compound & theory & density [g/cm³] & energy above competing phases [meV/atom] & cohesive energy [eV/atom] & measured \\
\hline
chalcopyrite copper aluminum telluride & r2SCAN meta-GGA & 5.25 & -37 & 3.43 & density = 5.5 g/cm³ (chalcopyrite) \\